Calculated properties

Within r²SCAN, Ac2In4IrTl4 [No. 123] is found to have a density of 10.55 g/cm³, an energy above competing phases of 5 meV/atom, a cohesive energy of 3.33 eV/atom and a states at Fermi level of 0.38 per eV per atom.
Mg3Te4Tl2 [No. 6] was studied in r2SCAN+rVV10, where its net magnetic moment equals 0.0 μB/atom.